Calculated properties

We ran GGA-PBEsol on ordered Ge0.25Si0.75C (P-4m2) (uniaxially strained by +3% along [001]) and found that its ε(0) is 11.

We ran HSE06 hybrid DFT on AgAu2TlTiS4 (P-42m) (remark: doubtful: it includes the strain energy of another functional's geometry) and found that its mixing enthalpy with respect to P-43m Ag3TlTiS4 and P-43m Au3TlTiS4 is -1.015 meV/atom.

We ran r2SCAN meta-GGA on CsRbGe2F6 (Pm) (at the lattice parameters of CsKGe2F6) (remark: without LO-TO splitting) and found that its top zone-centre optical mode is 569 1/cm.

When AgNbWAl9 (Fmm2) is calculated with SG4, the electronic DOS in a window of about ±0.4 eV centered on the Fermi energy is 0.352 states/eV per atom.